[DFT (PBE)] tetragonal BaPbHf2O6 [P4/mmm] (remark: doubtful): hole mass (harmonic mean over directions) = 1.568 m_e
[DFT (PBEsol)] tetragonal SrPbZr2O6 [I-42m], +2% uniaxial strain along [100] (remark: doubtful): hole mass (harmonic mean over directions) = 1.642 m_e
[DFT (LDA)] orthorhombic Li2SiO3 [Cmc21]: hole mass (harmonic mean over directions) = 2.255 m_e
[LAK] Sr2CaTi3O9 [P4/mmm], at 6 GPa (remark: doubtful): hole mass (harmonic mean over directions) = 1.146 m_e
[DFT (PBEsol)] orthorhombic MgGaAlO4 [Imma], +3% biaxial strain in the (001) plane: hole mass (harmonic mean over directions) = 1.512 m_e, energy relative to the unstrained cell = 11.20 meV/atom, mean in-plane stress, positive in tension = 5.971 GPa
[GLLB-SC] Ga2AlAs3 [Imm2], +1.6% uniaxial strain along [010]: hole mass (harmonic mean over directions) = 0.146 m_e
[DFT (LDA)] monoclinic SrC2, -1% uniaxial strain along [001]: hole mass (harmonic mean over directions) = 2.957 m_e
[DFT (PBEsol)] rhombohedral LaBi2FeO6 [R3] (remark: doubtful): hole mass (harmonic mean over directions) = 2.075 m_e
[TPSS] monoclinic ordered Ge0.5Si0.5O2 [P21], -3.6% biaxial strain in the (100) plane: hole mass (harmonic mean over directions) = 2.774 m_e
[DFT (PBEsol)] monoclinic ordered Sc0.5Al0.5N [Cm], -1% biaxial strain in the (010) plane: hole mass (harmonic mean over directions) = 2.815 m_e
[AM05] hexagonal Sr3ReH7 [P63/mmc]: hole mass (harmonic mean over directions) = 2.185 m_e
[DFT (PBEsol)] cubic Rb4ZrSe4 [P-43m], +2% biaxial strain in the (110) plane, other dimensions held (remark: doubtful): hole mass (harmonic mean over directions) = 5.234 m_e
[DFT (LDA)] trigonal LaScO3 [P3m1]: hole mass (harmonic mean over directions) = 1.896 m_e
[DFT (PBEsol)] orthorhombic Ta3VO10 [Amm2] (remark: doubtful): hole mass (harmonic mean over directions) = 4.298 m_e
[DFT (PBE)] AlNbO4 [P-4m2] (remark: doubtful): hole mass (harmonic mean over directions) = 1.050 m_e
[DFT (PBEsol)] monoclinic ordered CdSe0.4Te0.6 [Cm]: hole mass (harmonic mean over directions) = 0.129 m_e
[DFT (PBE)] Rh2O3 [R-3c]: hole mass (harmonic mean over directions) = 2.233 m_e
[DFT (PBEsol)] orthorhombic Pb3Zr2TiO9 [Amm2]: hole mass (harmonic mean over directions) = 0.541 m_e
[DFT (r2SCAN)] monoclinic YLuTa2O8 [C2], +1% uniaxial strain along [010]: hole mass (harmonic mean over directions) = 1.849 m_e, energy relative to the unstrained cell = 0.636 meV/atom, uniaxial stress, positive in tension = 2.097 GPa
[DFT (PBEsol)] orthorhombic Ga2O3 [Pbcn] (remark: doubtful): hole mass (harmonic mean over directions) = 2.132 m_e
[DFT (r2SCAN)] tetragonal CaLa2S4 [I-42d]: hole mass (harmonic mean over directions) = 0.852 m_e
[DFT (PBEsol)] trigonal Cd2MgS3 [P3m1], +1.2% biaxial strain in the (0001) plane: hole mass (harmonic mean over directions) = 0.394 m_e, energy relative to the unstrained cell = 2.112 meV/atom, mean in-plane stress, positive in tension = 1.207 GPa
[DFT (r2SCAN)] cubic HgHF [F-43m]: hole mass (harmonic mean over directions) = 0.865 m_e
[DFT (PBEsol)] CdZnHf2O6 [R3] (remark: doubtful): hole mass (harmonic mean over directions) = 1.429 m_e
[DFT (PBEsol)] cubic ZrSiO4 [F-43m] (remark: doubtful): hole mass (harmonic mean over directions) = 2.071 m_e
[DFT (PBEsol)] rhombohedral CsMnCl3 [R-3m], +3% uniaxial strain along [1-100], other dimensions held (remark: not the ground state; doubtful): hole mass (harmonic mean over directions) = 1.390 m_e
[DFT (LDA)] hexagonal ordered AlSe0.5S0.5 [P-6m2], on the lattice of Ga2SeS: hole mass (harmonic mean over directions) = 0.425 m_e
[DFT (PBE)] orthorhombic Ti2N2O [Cmc21], -1% uniaxial strain along [100] (remark: doubtful): hole mass (harmonic mean over directions) = 1.848 m_e
[DFT (PBEsol)] monoclinic In2Ga3AlN6 [Cm], +3% biaxial strain in the (001) plane, other dimensions held: hole mass (harmonic mean over directions) = 0.290 m_e, energy relative to the unstrained cell = 24.78 meV/atom, mean in-plane stress, positive in tension = 10.11 GPa
[optB88-vdW] tetragonal ScAuTi2O6 [I-42m]: hole mass (harmonic mean over directions) = 1.151 m_e
[DFT (PBEsol)] monoclinic In4GaAlN6 [Cm], -1.2% uniaxial strain along [100]: hole mass (harmonic mean over directions) = 0.239 m_e, energy relative to the unstrained cell = 1.289 meV/atom, uniaxial stress, positive in tension = -2.297 GPa
[MS2] AgCrSeTe [R3m]: hole mass (harmonic mean over directions) = 0.252 m_e, largest spin moment on one atom = 2.736 μB